According to r2SCAN, Cu1 Mg1 Pt2 (Cmmm) has a computed band gap with SOC of 0.00 eV.